DFT results

InGaZnO4 (amorphous, low density, 5.53 g/cm³), O atom (bonded to 1 In and 2 Ga; 2.72 Å from the defect) at an O vacancy holding one H (charge -1; as H on metal; the missing O was bonded to 2 In, 1 Ga and 1 Zn; nearest metals Zn at 1.9 Å, Ga at 2.0 Å, In at 2.6 Å, In at 2.8 Å and Ga at 3.2 Å) by HSE06 on r²SCAN geometries (remark: such values missed their lab check; a learned potential made the glass; metals trap two of the electrons, and in HSE06 such forms are almost never as stable as charge +1) -> quadrupole coupling C_Q of ¹⁷O 5.64 MHz